{"compound": "SnSi3CGe3", "space_group": "Amm2", "system": "In substituting for Si (4-fold site), 1 in 12", "method": "PET-OMAD-S (machine-learned potential)", "substitution energy [eV]": -0.7}
{"compound": "CoNi6RuSi8", "space_group": "Pm", "system": "substitutional Ge on the Si site (site 7 of 8), on 1 of 16 sublattice sites", "method": "OFR2", "remark": "doubtful: it includes the strain energy of another functional's geometry", "substitution energy [eV]": 0.5}